substitutional In on the Si site near the a-SiO2/a-InGaZnO4 interface, model 2 (3.0 Å deep in the a-SiO2 layer measured from interface 1, bonded to 4 O) was studied in HISS (remark: one site in one model; a metastable level in HSE06; the same calculation in HSE06 missed its lab check), where its thermodynamic transition level ε(0/-1) relative to the valence band maximum of amorphous InGaZnO4 equals 1.28 eV.